First-principles data

crystal, symmetry, case, theory, remark, result
"initially bare β-Si₃N₄(101̄0) after 2.3 substitutions per nm², each of 3 O for 2 N", -, "reaction 2 N(surface) + 3/2 O2(g) → 3 O(surface) + N2(g), 1.32 nm² supercell", rev-vdW-DF2//r²SCAN+rVV10, "not checked against measurements; a rebuilt layer, which a real surface needn't reach", "avg. reaction energy, zero to current coverage -12.37 eV"
the reaction Al(CH3CH(CH2)CH3)2I* → Al(CH3CH(CH2)CH3)2* + I* on Al/Sc-terminated Al3Sc(111), -, -, r²SCAN+rVV10//rev-vdW-DF2, the same calculation in rev-vdW-DF2 missed its lab check, "transition-state level on the energy profile, with the gas-phase reactant as zero -2.07 eV"
NH₂N on the (211) surface of iridium, -, -, rev-vdW-DF2, -, "d_min(N–Ir), adsorbate N to surface Ir 1.95 Å; intramolecular N–N bond length of the adsorbed species 1.31 Å; intra-adsorbate N–H bond length 1.02 Å"
wurtzite-phase AlN (0001) layer between two grounded O-terminated IrO₂ (101) contacts, -, "8 cation planes thick, rutile IrO2 strained to fit the film, single domain, at the interface that the polarization points toward", r²SCAN+rVV10, not checked against measurements; an electrode reconstructed; an interface reacted, surface density of contacts between the film's Al and the electrode's O 8.0 per nm²; shortest Al(film)–O(electrode) distance 1.78 Å; mean contact distance d(Al_film–O_electrode) 1.81 Å; surface density of contacts between the film's Al and the electrode's Ir 8.0 per nm²; shortest Al(film)–Ir(electrode) distance 2.47 Å; mean contact distance d(Al_film–Ir_electrode) 2.73 Å
clean (111) surface of copper, -, "surface Cu atom (bonded to 9 Cu, and to Cl of the adsorbate; 0.1 Å above the adsorbate-free surface's top heavy atom; one of 3 alike) beside the adsorbed product of the step HfCl4 → HfCl3* + Cl*, at a coverage of 1.14/nm²", RPBE ΔSCF on r²SCAN+rVV10 geometries, "its lab check passed, but had no case like this; the product may have lower forms", binding energy Eb of the copper 2p3/2 level with respect to the Fermi energy after calibration to one experimental line 932.55 eV; XPS chemical shift of Cu 2p3/2 from the substrate component -0.26 eV
"perovskite SrTiO₃:Nb,N (1 Nb_Ti + 1 N_O per 8 f.u.)", -, "most stable arrangement identified, P1 cell fully relaxed at 0 GPa", r²SCAN+rVV10, not checked against measurements, ⟨Sr–X⟩ bond length 2.740 Å; minimum first-shell bond length R_min of Sr 2.549 Å; effective coordination number of Sr 11.2; max. Sr displacement from ideal site 0.12 Å; ⟨Ti–X⟩ bond length 1.950 Å; minimum first-shell bond length R_min of Ti 1.872 Å
c-boron monoarsenide, -, "La at the B position, neutral, La relaxed off-center, defect concentration 1 × 10²⁰ cm⁻³", r²SCAN + T-matrix and Boltzmann transport, "this method missed its lab check; rough, as an atom is too loosely held to be harmonic; its structure depends on the supercell's size", "lattice thermal conductivity suppression (1 − κL/κL,0) at 300 K 95 %; extra thermal resistivity at T = 300 K 13 m K/kW"
aluminium oxide, "R3̄c, no. 167", "corundum phase, [21̄1̄0] compression, transverse and shear stresses relaxed", r²SCAN, -, relative volume change at 12% compressive strain -3.7 %; relative volume change at 13% compressive strain -3.2 %; relative volume change at 14% compressive strain -0.4 %
K-for-Li substitution at a (112̄0)-plane 180° domain wall in the R3c phase of LiNbO₃, -, "Y-wall, charge state 0, defect site (0.25, 0.25, 0.25) in rhombohedral coordinates of the non-polar reference structure, 82 Å² wall area per defect", HSE06 on r²SCAN+rVV10 geometries, not checked against measurements, "E_bind (defect–wall, positive when attractive) 0.088 eV; magnitude of the defect energy difference between the two domains 0.001 eV"
2H-MoSe2, P63/mmc, "C on Mo's site, in the growth that favours it most, with chemical potentials relative to the elements of 0 eV for C and -2.27 eV for Mo", r²SCAN+rVV10 with HSE06 band edges, the defect may not keep this charge in a larger cell; not checked against measurements, "formation energy (charge +2, Fermi level at VBM) 5.55 eV"
gaseous TeF5⁻, -, "singlet, anion of: tellurium pentafluoride", ωB97X-D3(BJ), -, ZPVE 0.269 eV; min. harmonic vib. freq. 155 cm⁻¹; highest vibrational frequency in the harmonic approximation 654 cm⁻¹
(314̄1) twin boundary of WC-structured TaN, -, -, RPBE, not checked against measurements, "grain-boundary energy, γGB 2.736 J/m^2"